Computed values

According to r2SCAN, tetragonal Zr2Pd3Au (P4mm) has a formation energy of -0.8 eV per atom.

At the r2SCAN+rVV10 level, tetragonal Tl2PbI2Br2 (I4/mmm) shows a formation energy of -0.8 eV per atom.

According to r2SCAN, In(SeO3)F (P-1) has a formation energy of -1.6 eV per atom.

According to r2SCAN, rhombohedral Hf3Cu2Zn7 (R-3m) has a total spin magnetization with SOC of 2.20 μB per formula unit.

According to r2SCAN, tetragonal MgHf2Co2Ir2Al (P-4m2) has a largest magnetic moment from the spin density integrated over an atomic sphere of 1.29 Bohr magnetons and a relative energy of the lowest-lying non-altermagnetic spin structure (lowest altermagnet taken as zero) of -0.6 meV per magnetic atom.

According to r2SCAN, tetragonal Mg4PdZn3 (P4/mmm) has an absorption cross section per unit volume of a small sphere in water from 400 to 700 nm of 11 μm²/μm³ and an absorption cross section per unit volume of a small sphere in water from 700 to 1350 nm of 1.5 μm²/μm³.

According to r2SCAN+rVV10, triclinic ordered CsMg0.5Hg0.5I3 (P1) has a mean Bader charge on cesium atoms of 0.84 e, a mean Bader charge on magnesium atoms of 1.65 e, a mean Bader charge on mercury atoms of 0.42 e and a mean Bader charge on iodine atoms of -0.62 e.

According to r2SCAN+U, Cr(PO4)F (P-1) has an elastic tensor component C11 of 150 GPa, an elastic tensor component C12 of -2.1 GPa, an elastic tensor component C13 of 25.1 GPa, an elastic tensor component C22 of 174 GPa, an elastic tensor component C23 of 36.0 GPa and an elastic tensor component C33 of 162 GPa.